DFT results

Task: estimate the r²SCAN result for Sb_i in amorphous W36Si14N50 (relaxed from the largest voids, mean over sites) (remark: a learned potential made the glass).
Answer: Bader charge of Sb at rest 0.61 e, volume of the Bader basin of Sb at its resting site 21.2 Å^3, magnetic moment of Sb at rest (not at a saddle point) 0 μ_B and first-neighbour distance of the Sb atom at its local energy minimum 2.25 Å

Q: What does r²SCAN give for antimony diffusing by the vacancy mechanism in cubic RuSi in Pm-3m (starting from Sb on Ru's site and a vacancy of Ru, whose lowest pair has Sb moved to Si's site)?
A: The QTAIM charge of Sb in the ground-state configuration is 0.36 e, the μ(Sb) in the lowest-energy state is 0 μ_B, the relaxation volume Ω_rel of the lowest-energy state is 9.6 Å^3, the d_min(Sb-Si) in the lowest-energy configuration is 2.60 Å and the d_min(Sb-Ru) in the lowest-energy configuration is 2.62 Å.

Task: estimate the r²SCAN result for boron-site antimony in hexagonal B2Nb in P6/mmm.
Answer: net Bader charge of antimony -0.49 e, atomic magnetic moment of antimony 0 μ_B, V_rel 21.4 Å^3, closest Sb-B contact 2.10 Å and closest Sb-Nb contact 2.66 Å